Computed values

KCaAsO4 (R-3) by r2SCAN+rVV10 -> shear modulus 23 GPa, Young's modulus 60 GPa
Ag16Cd7RhGe8Te8Se24 (P1) by r2SCAN+rVV10 -> magnetic moment 0.00 μB per atom
Ag₂CdGeS₄ (Pmn2₁) by r2SCAN+rVV10 -> density 4.85 g/cm³, energy above competing phases -9 meV/atom, cohesive energy 3.42 eV/atom; vs experimental value: density = 4.8334 g/cm³ (orthorhombic, Pmn2_1, X-ray density)
ordered Mg₀.₇₅Cd₀.₂₅O (P-43m) by r2SCAN+rVV10 -> magnetic moment 0.00 μB per atom
Sc₅Pd₂Bi (I4/mcm) by r²SCAN -> density 6.23 g/cm³, energy above competing phases 35 meV/atom, cohesive energy 4.52 eV/atom, states at Fermi level 0.64 per eV per atom
Ba2Ca2(PO4)2(SeO3) (P21/c), site: Ba2 by an estimate of Ce³⁺'s light (r2SCAN+U ΔSCF and a learned potential's force constants) (remark: in a strongly distorted host) -> estimated Stokes shift of Ce³⁺ 0.26 eV, estimated width of each of Ce³⁺'s two emission bands at 300 K 200 meV
wurtzite SiC by G0W0 with the Wannier-Mott model (from r2SCAN) -> energy of the lowest direct exciton by G0W0 and the Bethe-Salpeter equation 5.34 eV
ordered AuIn₀.₅Ga₀.₅ (P2₁/m) by r2SCAN+rVV10 -> formation energy -0.23 eV per atom
Ga₄GeSb₂S (I-42m) by r2SCAN+rVV10 -> formation energy -0.24 eV per atom
Ba₂Bi₂O₅ (P2₁/c), Li substituting for Bi by the study of a defect (r2SCAN, against HSE06's band edges) -> defect's formation energy in mid-gap, under the growth that favours it 0.94 eV
MgTi₃N₄ (I4/mmm) by r2SCAN+rVV10 -> volume 9.4 Å³ per atom
GdHgSn₂ (P4/mmm) by r²SCAN -> density 9.87 g/cm³, energy above competing phases 15 meV/atom, cohesive energy 3.20 eV/atom, states at Fermi level 0.43 per eV per atom
Ca₆MnO₈ (Fm-3m) by r²SCAN -> largest atomic moment 2.63 μB, magnetisation 0.00 T, lead of parallel spins over the best other order -1 meV per magnetic atom
Pt9Zn2Sb (P4/mmm) by LDA -> bulk modulus 254 GPa
Ag₂HgGeTe₂S₂ (C2) by G₀W₀@r2SCAN -> calculated excess of the least direct gap over the band gap by G0W0, before the exciton 0.00 eV
CaCdSb2 (Pnma), (310) surface by r2SCAN+rVV10 -> surface energy 0.61 J/m²
Gd7Ni8AlO16 (P-1) by HSE (remark: the magnetic order is undecided) -> largest atomic moment 6.87 μB, magnetisation 0.98 T, lead of parallel spins over the best other order -5 meV per magnetic atom
Ba₂GaGeP (P2₁/m) by r²SCAN -> bulk modulus 31 GPa
Li3PaS4 (P2/c) by r2SCAN+rVV10 -> volume 19.1 Å³ per atom
γ2-Mn₅Al₈ (R3m) by r²SCAN -> volume 14.3 Å³ per atom
AgCdGaTe₃ (Cm), neutral Ag monovacancy by r²SCAN -> change of the net moment by a vacancy 0.00 μB
Ag2S (P21/c) by LDA -> bulk modulus 64 GPa
CuPtSbS₂ (130) (Cmc2₁) by r²SCAN -> work function 5.10 eV
ordered Ba₀.₅Ca₀.₅Ga₂O₄ (100) (Imm2) by r2SCAN+rVV10 (remark: from the mean of two faces 1.3 eV apart) -> semilocal electron affinity 2.60 eV, semilocal ionisation energy 6.40 eV